Simulation summary

Compound, Space group, Case, Method, (110) surface energy (lowest-energy termination) [J m-2]
cubic Bi₃Ga₅O₁₂, Ia3̄d, face: (1 1 0), DFT (r2SCAN), 0.54